{"compound": "AlAsSi", "space_group": "Pnma", "method": "HSE06+D3", "cell volume per atom [Å³/atom]": 21.5}
{"compound": "O₆ReV", "space_group": "P1", "method": "r²SCAN, of the electrons alone, at long wavelengths", "refraction index": 2.555, "birefringence Δn": 0.862}
{"compound": "YbTe", "space_group": "Fm-3m", "method": "DFT-PBEsol", "mean linear thermal expansion coefficient at room temperature (full QHA, PBEsol) [ppm/K]": 16.9, "magnitude ratio of negative to positive mode contributions to the CTE at room temperature (PBEsol) [%]": 0.0}
{"compound": "TlPbCl3", "space_group": "R3c", "method": "r²SCAN+rVV10", "total magnetic moment per atom [Bohr magnetons per atom]": 0.00}